Calculated properties

| compound | space group | method | remark | highest phonon wavenumber at q = 0 (without LO–TO splitting) [cm-1] |
|---|---|---|---|---|
| Mn3Fe4 | I4mm | PBEsol | doubtful; without LO-TO splitting | 299 |
| PtCuAl | F-43m | EAM (force field) | without LO-TO splitting | 262 |
| InAl4PSb4 | I-4 | MACE-MPA-0+D3(BJ) (machine-learned potential) | without LO-TO splitting | 377 |
| LaRhGa | P63/mmc | PET-OMAD-S (machine-learned potential) | doubtful: it relaxed to a cell whose proportions differ from the given one's by over 8%; without LO-TO splitting | 189 |
| La4SnSe3 | I4/mmm | PET-MAD-S 1.6 (machine-learned potential) | without LO-TO splitting | 149 |
| MnRh3Pt | P21/m | PBEsol | not the ground state; without LO-TO splitting | 250 |
| BaMnIrAs2 | I-4m2 | PBEsol | not the ground state; without LO-TO splitting | 251 |
| CdIn4P4Se | R3m | PBEsol | without LO-TO splitting | 323 |
| Zr2Zn3 | Cmcm | PBEsol | without LO-TO splitting | 259 |
| MgSc2In | Pmmm | PET-OMat-S (machine-learned potential) | without LO-TO splitting | 243 |
| Ta3Al2 | P4/mbm | EAM (force field) | without LO-TO splitting | 386 |
| TiVGe | P4/nmm | MACE-MPA-0 (machine-learned potential) | without LO-TO splitting | 278 |
| NiAgCu2 | R3m | MACE-MPA-0 (machine-learned potential) | without LO-TO splitting | 240 |
| Cd2ZnTe3 | C2 | PBEsol | without LO-TO splitting | 174 |
| PbNbF6 | Fm-3m | PET-MAD-S 1.6 (machine-learned potential) | without LO-TO splitting | 606 |
| VIr2 | I41/amd | PBEsol | without LO-TO splitting | 281 |
| Ti3MoAl2 | P-3m1 | MACE-MPA-0 (machine-learned potential) | without LO-TO splitting | 335 |
| Hf4Fe | I4/m | PBEsol | without LO-TO splitting | 174 |
| Ru2RhNi2Al5 | P4mm | PET-OMat-S (machine-learned potential) | without LO-TO splitting | 382 |
| Ca2LaNi | P4mm | PBEsol | without LO-TO splitting | 173 |
| HfRhNiZn | I-4m2 | PBEsol | without LO-TO splitting | 200 |
| MgHfZrZn | P4mm | PET-OMat-S (machine-learned potential) | without LO-TO splitting | 216 |
| PdNi2InSb | P3m1 | PET-OMat-S (machine-learned potential) | without LO-TO splitting | 259 |
| HfNb2WN4 | P-6m2 | PET-OMat-S (machine-learned potential) | without LO-TO splitting | 636 |
| TiPdIn | P63/mmc | PET-OMAD-S (machine-learned potential) | without LO-TO splitting | 244 |
| Sn3AsTe2 | I4/mmm | LDA | without LO-TO splitting | 149 |
| HfTaSe2Te2 | P2/m | rVV10 | without LO-TO splitting | 210 |
| SrZrPdTe3 | P21/m | PBEsol | without LO-TO splitting | 226 |
| SrCaAuN | Cmcm | PBEsol | without LO-TO splitting | 413 |
| Cd5SSeTe3 | Cm | PET-OMat-S (machine-learned potential) | without LO-TO splitting | 244 |
| Mn2AgAl3 | P4/mmm | PET-OMat-S (machine-learned potential) | without LO-TO splitting | 321 |
| W2RuNi2Si4 | P3m1 | SevenNet-0 (machine-learned potential) | doubtful: it relaxed to a cell whose proportions differ from the given one's by over 8%; without LO-TO splitting | 362 |